rhombohedral Al1 As1 In1 P1 (R3m, #160); DFT (PBE) (remark: doubtful: it includes the strain energy of another functional's geometry); formation energy from the elements: -0.34 eV atom⁻¹